Simulation summary

compound & symmetry & method & remark & bulk over shear modulus & longitudinal sound speed [km/s] & transverse sound speed [km/s] & mean sound speed [km/s] & Debye temperature [K] & minimum lattice thermal conductivity [W/(m K)] \\
\hline
Hf$_2$Ga$_3$Al & Cmmm, no. 65 & r2SCAN & metallic, and in good metals electrons carry most of the heat & 1.60 & 4.71 & 2.75 & 3.05 & 352 & 0.85 \\
SnGeSe$_4$ & P$\bar{4}$2c, no. 112 & r2SCAN+rVV10 & - & 2.26 & 2.92 & 1.54 & 1.73 & 168 & 0.36 \\